Simulation summary

rhombohedral LAO, N-for-O substitution paired with a Mg-for-Al substitution
functional: DFT-HSE06
net magnetic moment of the defect with charge +4: 0 μ_B
net magnetic moment of the defect with charge +3: 1 μ_B
net magnetic moment of the defect with charge +2: 0 μ_B
net magnetic moment of the defect with charge -1: 1 μ_B
net magnetic moment of the defect with charge -2: 0 μ_B